Calculations on YAgTe2 (space group P-421m) with r2SCAN's bands fitted to HSE06's (with spin-orbit coupling) yield a band gap of the bands used, in HSE06 with spin-orbit coupling of 1.38 eV.
Calculations on AuNa2Sb (space group No. 63) (temperature: 600, bands: hse06, carriers: holes, doping: 19) with r2SCAN's bands fitted to HSE06's (with spin-orbit coupling) yield a band gap of the bands used, in HSE06 with spin-orbit coupling of 0.55 eV.